formula, symmetry, system, theory, remark, result
Br2HK, #194, "neutral missing Br atom, cell size N_atoms = 32", PBEsol, -, calculated energy gap between occupied and unoccupied states 1.496 eV
Bi2S3Sb2Te3, #12, -, LDA, -, calculated energy gap between occupied and unoccupied states 0.000 eV
CuO3Si, #51, "Se dopant on an O site (2-fold site), 1/18 substitution", HSE06+D3(BJ), not the ground state, calculated energy gap between occupied and unoccupied states 3.095 eV; net spin magnetization integrated over the cell 6 μB; largest on-site spin moment 0.780 μB
Ag2GaInSe2Te2, #5, "Bi dopant on a Se site, 1/8 substitution", PBEsol, -, calculated energy gap between occupied and unoccupied states 0.000 eV
MgGa2GeN4, I-42m, "S substituting for N, 25% S", HSE06, -, calculated energy gap between occupied and unoccupied states 0.000 eV
Ge2STe, #26, "Al dopant on a Ge site (next to 1 S), 1/16 substitution", r2SCAN, -, calculated energy gap between occupied and unoccupied states 0.000 eV
SrMnTeO6, P312, "neutral Mn interstitial, 27-atom cell", HSE06, -, calculated energy gap between occupied and unoccupied states 0.000 eV; net spin magnetization integrated over the cell 16 μB; largest on-site spin moment 4.313 μB
As4Cd2Ge, #62, -, LDA, -, calculated energy gap between occupied and unoccupied states 0.000 eV
RbSc5Te8, #12, "neutral missing Te atom (site 1 of 4), cell size N_atoms = 28", HSE06, -, calculated energy gap between occupied and unoccupied states 0.000 eV
Hf3Se2, -, freestanding sheet, r2SCAN+rVV10, -, calculated energy gap between occupied and unoccupied states 0.000 eV
KAg2SbSe4, I-42m, "neutral Ag vacancy, 32-atom cell", mTASK, "doubtful: a missing or small moment may come from starting with too little spin, or none", calculated energy gap between occupied and unoccupied states 0.000 eV
K2TeBr4I2, C2/m, "neutral I vacancy, 36-atom cell", PBEsol+D3(BJ), -, calculated energy gap between occupied and unoccupied states 0.422 eV
Ga6AlP6As, R3m, "neutral Ga vacancy (site 4 of 6), 42-atom cell", HSE06, -, calculated energy gap between occupied and unoccupied states 0.000 eV
As3Ga4In4Sb5, #25, "Sn dopant on a Sb site (site 2 of 5), 1/10 substitution", HSE06, -, calculated energy gap between occupied and unoccupied states 0.000 eV
laitakarite (Bi4Se3), -, "Sc dopant on a Bi site (6-fold site), 1/16 substitution", HSE06+D3(BJ), -, calculated energy gap between occupied and unoccupied states 0.131 eV
HfTi2Te6, -, "V substituting for Ti in a sheet, 1 in 8", HSEsol, "doubtful: the moment doesn't fit the electron count, so bands are partly filled on this k-mesh", calculated energy gap between occupied and unoccupied states 0.000 eV; net spin magnetization integrated over the cell 2.811 μB; largest on-site spin moment 2.491 μB
Ge2Si4Sn, #160, -, WC, -, calculated energy gap between occupied and unoccupied states 0.060 eV
Hg2SSe, #122, "As dopant on a Se site, 1/10 substitution", SOGGA, -, calculated energy gap between occupied and unoccupied states 0.000 eV
CsTe, Pbam, "Ba substituting for Cs, 6.25% Ba", HSE06, "doubtful: the k-mesh, or the interpolation on it, may be too coarse", calculated energy gap between occupied and unoccupied states 0.075 eV
SnGe9Si6, R3m, "neutral Ge vacancy (site 8 of 9), 48-atom cell", HSE06, -, calculated energy gap between occupied and unoccupied states 0.000 eV
AsIn2P, #31, -, optB88-vdW, -, calculated energy gap between occupied and unoccupied states 0.000 eV
CuAu-type CuInS2, -, "Fe dopant on a Cu site, 1/8 substitution", LDA, -, calculated energy gap between occupied and unoccupied states 0.000 eV
Ga2In3P2Sb3, #5, "neutral missing P atom, cell size N_atoms = 30", r2SCAN, -, calculated energy gap between occupied and unoccupied states 0.000 eV
Ge11Si5, #160, "Al dopant on a Ge site (site 8 of 11), Al doping level: 9.09%", r2SCAN, -, calculated energy gap between occupied and unoccupied states 0.000 eV